DFT results

| Compound | Symmetry | System | Functional | Static dielectric constant |
|---|---|---|---|---|
| GeSi5N8 | R-3m, #166 | - | PBEsol | 13.4 |
| PbSb2O6 | P-31m | +0.8% biaxial strain in the (10-10) plane | r²SCAN | 17.2 |